Crystal	System	Method	Remark	Result
α-cristobalite SiO₂(101) with a single-silanol density of 4.9 nm⁻²	band of the symmetric C-H stretch of CH3 bonded to O (3 modes per cell) at the reacting site after the step O-H* + Si(nPr)(OMe)3 → O-Si(OMe)3* + C3H8, 1.6 nm² cell	r2SCAN+rVV10	the product may have lower forms	average length of the stretching bonds 1.092 Å; bond-parallel Cartesian force constant k∥ between the two bonded atoms 30.1 eV/Å²
hydroxylated m-HfO₂(-111) (2.3 terminal OH and 2.3 μ-OH per nm²)	band of the symmetric C-F stretch of CF bonded to C and two F (mixed with the skeletal bend at C bonded to C and two O; C-C stretch of C bonded to C and two O; one mode per cell) at the reacting site after the step OH* + CF3COOH → O2CCF3* + H2O, 1.3 nm² cell	rev-vdW-DF2	the product may have lower forms	average length of the stretching bonds 1.352 Å
(001) face of silicon (2×1 structure, rest of the surface covered with H)	band of the antisymmetric C-H stretch of CH3 bonded to Si (2 modes per cell) at the reacting site after the step SiH3CH3(g) → SiH3* + CH3* (at the two atoms of one dimer (bare Si and bare Ge)), 2.4 nm² cell	r2SCAN+rVV10	the product may have lower forms	average length of the stretching bonds 1.093 Å; bond-parallel Cartesian force constant k∥ between the two bonded atoms 30.3 eV/Å²
β-Si₃N₄(0001) surface terminated with 6.0 OH and 6.0 NH per nm²	band of the symmetric N-C stretch of CH3 bonded to N (3 modes per cell) at the reacting site after the step O-H* + Hf(NMe2)4 → O-Hf(NMe2)3* + HNMe2, 1.5 nm² cell	rev-vdW-DF2	the product may have lower forms	average length of the stretching bonds 1.457 Å
bare Mo(110)	band of the symmetric C-H stretch of CH3 bonded to Si (one mode per cell) at the reacting site after the step SiHMe3 → SiMe3* + H*, 1.1 nm² cell	PBEsol	the product may have lower forms	average length of the stretching bonds 1.104 Å
amorphous InGaZnO4 with 6.9 OH per nm²	band of the O-H stretch of OH bonded to Al (one mode per cell) at the reacting site after the step O-AlMe(OiPr)* + H2O → O-Al(OH)(OiPr)* + CH4 (earlier: AlMe2(OiPr) monomer binds at O-H and loses Me as CH4), 1.2 nm² cell	r2SCAN+rVV10	one small patch, and a learned potential made the glass; the product may have lower forms	average length of the stretching bonds 0.955 Å; bond-parallel Cartesian force constant k∥ between the two bonded atoms 52.8 eV/Å²
Ru(0001), with a quarter layer of O in hcp hollows (2×2)	band of the Mo-Cl stretch of Cl bonded to Mo and Ru (one mode per cell) at the reacting site after the step MoO2Cl2 → MoO2Cl* + Cl*, 1.0 nm² cell	PBEsol	the product may have lower forms	average length of the stretching bonds 2.365 Å
hydroxylated α-Al₂O₃(0001) with a bridging OH density of 15.3 nm⁻²	band of the O-H stretch of hydrogen-bonded OH bonded to two Al (one mode per cell) at the reacting site after the step O-H* + Ru(EtCp)2 → O-Ru(EtCp)* + EtCpH, 1.4 nm² cell	PBEsol	the product may have lower forms	average length of the stretching bonds 0.977 Å